DFT results

Q: What does DFT-PBEsol give for monoclinic ordered Hf0.5Zr0.5O2 (Pc, #7) ((001) biaxial strain, ε = -4.5%) (remark: doubtful)?
A: The hole effective mass m_h* harmonically averaged over directions is 1.361 m_0.

Q: What does HSE06@PBE give for orthorhombic GaAl2AsSb2 (Imm2, #44)?
A: The theoretical minimum direct band gap is 1.201 eV.

Task: estimate the GW (G0W0 from PBE) result for trigonal InGa4AlN6 (P3m1, #156) (-3% uniaxial deformation along [0001]).
Answer: theoretical energy band gap 2.33 eV

Q: What does r2SCAN+D3(BJ) give for orthorhombic InI (Cmcm, #63) (-1.6% uniaxial deformation along [010])?
A: The theoretical energy band gap is 1.49 eV.

Q: What does DFT-PBE give for LaRh3Ga2 (P6/mmm) (-1% biaxial strain in the (0001) plane)?
A: The theoretical energy band gap is 0.00 eV.

Task: estimate the DFT-PBE result for trigonal Mg4Sb2O9 (P-3c1, #165).
Answer: atomic volume 11.2 A^3/atom

Task: estimate the SevenNet-0 (machine-learned potential) result for orthorhombic Ge3Si2C (Imm2, #44).
Answer: atomic volume 17.7 A^3/atom

Task: estimate the DFT-PBE result for ilmenite TiFeO3 (R-3, #148) ((0001) biaxial strain, ε = +1%).
Answer: DOS within ~0.2 eV of E_F 0.424 states/eV per atom, spin polarization near the Fermi level -100 %, largest local spin magnetic moment μ_spin 3.533 Bohr magnetons, elastic strain energy 1.870 meV per atom and mean in-plane normal stress in the tension-positive convention 3.322 GPa
Experimentally, unstrained TiFeO3 (R-3) has an ordered moment of 4 μB (for Fe, approximate, neutron diffraction).